{"compound": "CaZnIn5", "space_group": "P4/mmm", "system": "Au substituting for Zn, 1 in 4", "method": "PET-OMat-S (machine-learned potential)", "substitution energy [eV]": -0.63}
{"compound": "Bi1 Cl1 F2", "space_group": "Cmcm, No. 63", "system": "(001) facet, 7.2 Å film", "method": "HSEsol", "CBM depth below vacuum [eV]": 4.42}
{"compound": "Au3 In4 Sb2", "space_group": "P3m1, No. 156", "system": "neutral Au vacancy defect (next to 7 In and 1 Sb), 36-atom cell", "method": "r²SCAN+D4", "average DOS within approximately ±0.4 eV of the Fermi level [states/eV per atom]": 0.354}
{"compound": "Cl4 Cs2 I2 Te1", "space_group": "I4/mmm, No. 139", "method": "TASK", "onset energy of strong light absorption (abs. coeff. 10/μm) [eV]": 2.701, "optical reflectance for 589 nm light [%]": 14.95, "refractive index at 589 nm": 2.261, "589 nm extinction coefficient": 0.000, "refractive index at 193 nm": 1.741, "193 nm extinction coefficient": 1.469}
{"compound": "Fe3Al", "space_group": "Immm", "method": "DFT-PBEsol", "net magnetic moment μ [Bohr magnetons per atom]": 1.44, "expt.": "Fe3Al (Fm-3m): saturation moment per atom 1.3 μB"}
{"compound": "Ba2 Mg1 Pd4 Sb3", "space_group": "P-4m2, No. 115", "system": "neutral interstitial C atom, 30-atom cell, from the pure elements", "method": "optB88-vdW", "remark": "doubtful: it includes the strain energy of another functional's geometry", "formation energy [eV]": 3.26}
{"compound": "Mn1 Ta2 W1", "space_group": "Fm-3m, No. 225", "system": "(110) facet, 8.8 Å film", "method": "HISS", "average DOS within approximately ±0.2 eV of the Fermi level [states/eV per atom]": 0.538, "spin polarisation in the vicinity of the Fermi level [%]": -25.04, "largest local magnetic moment (spin contribution) [μ_B]": 4.071}
{"compound": "O6 Sc2 Ti1 V1", "space_group": "R3, No. 146", "method": "r²SCANh", "remark": "not the ground state", "calculated widest DOS gap near the Fermi level EF [eV]": 3.019, "calculated E_gap (HOMO-LUMO) [eV]": 1.547, "largest local magnetic moment (spin contribution) [μ_B]": 2.234}